Experiment gives RuS2 (Pa-3) a formation enthalpy of -47 kcal/mol (298 K). With PBE+D3(BJ), we obtain for RuS2 [P63/mmc] a formation enthalpy of -0.25 eV atom⁻¹.
Calculations on CdHg₂Zn₅S₈ [Pm, No. 6] with GGA-PBE (remark: doubtful: it includes the strain energy of another functional's geometry) yield a formation enthalpy of -0.56 eV atom⁻¹.
With SevenNet-l3i5 (machine-learned potential), we obtain for In₂Ga₂N₃Sb [P1, No. 1] a formation enthalpy of 0.09 eV atom⁻¹.
With PET-OMat-S (machine-learned potential), we obtain for TaNb₂P₃ [Cm, No. 8] (ordered, space group Cm, 50% unlike pairs) a formation enthalpy of -0.96 eV atom⁻¹.
With GGA-PBE, we obtain for Na₂TaNbN₄ [C2/m, No. 12] a formation enthalpy of -0.86 eV atom⁻¹.
With GGA-PBEsol, we obtain for CuMnOS [Pm] a formation enthalpy of -0.75 eV atom⁻¹.
With PET-OMat-S+D3(BJ) (machine-learned potential), we obtain for Ga₅Al₃S₈ [P3m1, No. 156] a formation enthalpy of -0.80 eV atom⁻¹.
With MACE-MPA-0 (machine-learned potential), we obtain for TaVN₂ [P3̄m1, No. 164] a formation enthalpy of -0.92 eV atom⁻¹.